{"formula": "Y2Ag3MgSe6", "sg": "#12", "xc": "r2SCAN", "number of electrons in occupied 4d states per Ag atom": 9.8, "EF-referenced center of mass of the occupied Ag 4d partial DOS [eV]": -3.32, "number of electrons in occupied 4d states per Y atom": 1.8, "number of electrons in occupied 4p states per Se atom": 4.9, "EF-referenced center of mass of the occupied Se 4p partial DOS [eV]": -2.41}
{"formula": "Ga3AsTeSe2", "sg": "Cm", "xc": "r²SCAN+rVV10", "centroid of the occupied Se 4p PDOS (E_VBM = 0) [eV]": -2.98}
{"formula": "Y3Pt7Au2", "sg": "#166", "xc": "r2SCAN", "modulus of rigidity (G) [GPa]": 53.2, "Young's modulus [GPa]": 145, "Poisson ratio": 0.36, "density [g/cm^3]": 15, "bulk modulus B [GPa]": 175, "universal anisotropy factor AU": 1.0}
{"formula": "Y3CTe2", "sg": "C2/c", "xc": "r²SCAN+rVV10", "ε″ (interband, 3 eV)": 8.5, "ε″ (interband, 5 eV)": 8.9}
{"formula": "SmCo2Ge2", "sg": "I4/mmm", "xc": "r2SCAN", "intraband plasma frequency [eV]": 3.41, "RMS Fermi velocity [×10⁵ m/s]": 3.70, "ρλ [×10⁻¹⁶ Ω m²]": 16.6, "lowest Drude plasma frequency [eV]": 3.09, "plasma frequency along the direction where it is highest [eV]": 3.98, "figure of merit ρλ along the optimal transport axis [×10⁻¹⁶ Ω m²]": 12.9}
{"formula": "EuNi2Ge2", "sg": "#139", "xc": "r2SCAN", "relative change in magnetic moment per unit volumetric strain, (dM/M)/(dV/V)": -0.03, "bulk modulus B [GPa]": 94.8}
{"formula": "SrSb2", "sg": "#11", "xc": "r²SCAN+rVV10", "ε″ (interband, 3 eV)": 15, "ε″ (interband, 5 eV)": 7.8}
{"formula": "Y6PdBi2", "sg": "P-62m", "xc": "r²SCAN+rVV10", "resistivity–mean free path product along the worst axis [×10⁻¹⁶ Ω m²]": 71.4, "charge-current spin polarization Pj [%]": 61}
{"formula": "Sc12AgIn3", "sg": "#123", "xc": "r2SCAN", "magnetisation μ0M [T]": 0.19, "spin polarization at EF [%]": 63}
{"formula": "Sr5Co", "sg": "#62", "xc": "r2SCAN", "calculated band gap [eV]": 0.00}
{"formula": "eta-uranic oxide", "xc": "r²SCAN shifted to the HSE06 gap", "refractive index extrapolated to infinite wavelength": 2.27, "high-frequency dielectric constant ε∞": 5.17, "refractive index n (λ = 589 nm)": 2.37, "optical anisotropy Δn in the long-wavelength limit": 0.136, "birefringence at 589 nm": 0.123, "νd": 17}
{"formula": "Ba2GeTe3", "sg": "#15", "xc": "r²SCAN+rVV10", "nearest-neighbour Ge–Te distance [angstrom]": 2.74, "nearest-neighbour Ba–Te distance [angstrom]": 3.43}
{"formula": "TlZnGaBr4", "sg": "P21/m", "xc": "r²SCAN+rVV10", "EFG Vzz (Ga) [×10²¹ V/m²]": 2.41, "asymmetry parameter of the electric field gradient at Ga": 0.20, "Ga quadrupolar coupling magnitude [MHz]": 9.96, "highest NQR transition frequency for Ga [MHz]": 5.01}
{"formula": "Y3RhPd2In2Sn", "sg": "Amm2", "xc": "r2SCAN", "λ at the reflectance dip [nm]": 740, "reflectivity at the bottom of the spectral dip [%]": 44}
{"formula": "Sr2Au2Ga3", "sg": "#12", "xc": "r2SCAN", "EFG Vzz (Sr) [×10²¹ V/m²]": -3.22, "asymmetry parameter of the electric field gradient at Sr": 0.15, "Sr quadrupolar coupling magnitude [MHz]": 23.8, "highest NQR transition frequency for Sr [MHz]": 3.96}
{"formula": "CuAu-ordered Ga2AsP", "xc": "r2SCAN", "As quadrupolar coupling magnitude [MHz]": 9.40, "highest NQR transition frequency for As [MHz]": 4.70, "EFG Vzz (P) [×10²¹ V/m²]": -0.53, "asymmetry parameter of the electric field gradient at P": 0.00}